| Compound | Space group | System | measured | Theory | Remark | Result |
|---|---|---|---|---|---|---|
| trigonal SrSnTeO6 | P312 | - | - | DFT (r2SCAN) | - | average volume per atom 14.6 A^3/atom |
| trigonal SnGeTe3 | P-31m | neutral missing Sn atom (v(Sn)), vs. pure elements, 30 atoms/cell | - | DFT (LDA) | - | defect formation energy 1.73 eV |
| tetragonal La4CoTe2 | I4/mmm | - | - | PET-OMat-S (machine-learned potential) | - | lowest optical phonon frequency at Γ (imaginary shown as negative) 42.08 1/cm |
| triclinic AgAu3Hg2O8 | P-1 | - | - | hybrid DFT (HSE06) | - | calculated band-gap energy 1.80 eV |
| H2CoO2 | P-3m1 | - | - | hybrid DFT (HSE06) | doubtful: the run may have ended in a false, metastable or unconverged electronic or spin state | calculated band-gap energy 0.00 eV |
| orthorhombic Pb3SeTe2 | Pmmn | (010) surface, 9.5 Å thick film | - | DFT-PBEsol | - | ionization potential (IP) 4.49 eV |
| rhombohedral Sc4Au3In | R-3m | (11-20) surface, 7.2 Å thick film | - | SOGGA | - | work function 3.80 eV |
| orthorhombic Zr2Zn3 | Fdd2 | - | - | DFT (r2SCAN) | - | average volume per atom 17.7 A^3/atom |
| rhombohedral Ru6NiAl7 | R-3 | Al-site In (In(Al)) (next to 2 Ni and 6 Ru), substituted fraction x = 1/14 | - | DFT-PBEsol | - | DOS near E_F (about ±0.4 eV) 0.705 states/eV per atom |
| hexagonal Ta4SnC2P | P-6m2 | - | - | DFT (r2SCAN) | - | DOS near E_F (about ±0.2 eV) 0.375 states/eV per atom |
| hexagonal Ni3Sn | P63/mmc | (10-10) surface, 4.5 Å thick film | - | DFT (r2SCAN) | - | work function 4.61 eV |
| monoclinic MgAg8In2 | C2/m | (100) surface, 14.3 Å thick film | - | DFT (LDA) | doubtful: it includes the strain energy of another functional's geometry | surface formation energy 1.07 J/m² |
| monoclinic NbSn2Te3SSe2 | Cm | - | - | r2SCAN+D3(BJ) | - | D_calc 5.772 g cm⁻³; average nearest-neighbor distance ⟨d_NN⟩ 2.695 Å; lattice constant a 14.49 Å; cell parameter along the b axis 3.860 Å; lattice parameter c 9.645 Å; angle between the a and c axes of the conventional cell 105.7 degrees |
| SrCaIr2Si2 | P4mm | Ni substituting for Ir, 1 in 8 | - | HISS | - | DOS near E_F (about ±0.4 eV) 0.344 states/eV per atom |
| Lu5Sc3C6 | P1 | - | - | r2SCAN-L | - | harmonic average of the effective mass of holes over crystal directions 0.224 mₑ |
| tetragonal Y2IrRh3Ge4 | P-4m2 | neutral missing Y atom (v(Y)), 30-site supercell | - | DFT (r2SCAN) | - | mean outward displacement of first-shell atoms from the defect site 0.004 Å; maximum displacement of a host atom from its unrelaxed position 0.068 Å |
| rhombohedral Ru3Sn2S2 | R-3m | neutral H at an interstitial site (H(i)), 28-site supercell | - | rMS-RPBEl | - | DOS near E_F (about ±0.4 eV) 0.756 states/eV per atom |
| tetragonal Pd2CuAl | I4/mmm | - | - | DFT-PBEsol | - | average volume per atom 13.4 A^3/atom |
| InAlBP3 | Imm2 | - | - | DFT (LDA) | doubtful | CBM effective mass 0.37 mₑ |
| tetragonal TiNi2ZnAl4 | I4/mmm | Ti-site Zr (Zr(Ti)), substituted fraction x = 1/4 | - | DFT (r2SCAN) | - | lattice constant a 3.934 Å; lattice parameter c 14.22 Å; ⟨d⟩ from the doped site to its 12 NNs 2.844 Å; ΔV/V (per-atom volumes) 1.650 % |
| orthorhombic CsClF2 | Pnnm | neutral missing F atom (v(F)), 32-site supercell | - | GW (G₀W₀@r2SCAN) | - | calculated energy gap between occupied and unoccupied states 5.777 eV |
| CsYMnBr6 | P312 | (11-20) surface, 14.0 Å film | - | HISS | doubtful: it includes the strain energy of another functional's geometry | surface formation energy 0.16 J/m² |
| orthorhombic HfZrSi2 | Pmc21 | - | - | DFT-PBEsol | - | DOS near E_F (about ±0.4 eV) 0.290 states/eV per atom; enthalpy of mixing ΔH_mix from the Pnma end members HfSi and ZrSi 0.581 meV/atom |
| orthorhombic NiGe | Pnma | (100) surface, 10.6 Å thick film | - | DFT (LDA) | doubtful: it includes the strain energy of another functional's geometry | surface formation energy 2.22 J/m² |
| hexagonal Mn2Co2SiGe | P-6m2 | - | - | DFT-PBEsol | - | DOS near E_F (about ±0.2 eV) 0.792 states/eV per atom; spin polarization near the Fermi level -17.16 %; maximum spin magnetic moment on a single atom 2.215 μ_B |
| Mg5P8 | C2/m | Na substituting for Mg (site 3 of 3), 1 in 20 | - | DFT (LDA) | doubtful: it includes the strain energy of another functional's geometry | substitutional energy 1.25 eV |
| orthorhombic ZrNbMo | Imma | - | - | hybrid DFT (HSE06) | - | formation energy from the elements -0.07 eV per atom |
| chalcopyrite AgGaSe2 | - | - | band gap = 1.83 eV (chalcopyrite, 300 K) | HISS | - | calculated largest eigenvalue gap in the neighborhood of the Fermi level 1.927 eV; calculated energy gap between occupied and unoccupied states 1.927 eV |
| rhombohedral Ag2CuAl4 | R3m | - | - | DFT (r2SCAN) | - | lattice constant a 5.771 Å; lattice parameter c 45.22 Å |
| tetragonal Ta2WMo | P4/mmm | (110) surface, 6.8 Å thick film | - | DFT (r2SCAN) | - | work function 4.80 eV |
| monoclinic SrCa4S5 | C2/m | - | - | HISS | - | calculated band-gap energy 3.91 eV |
| rhombohedral ScAgTe2 | R3m | neutral missing Te atom (v(Te)) (4-fold site), 28-site supercell | - | PBE0 | - | calculated largest eigenvalue gap in the neighborhood of the Fermi level 1.947 eV; calculated energy gap between occupied and unoccupied states 1.947 eV |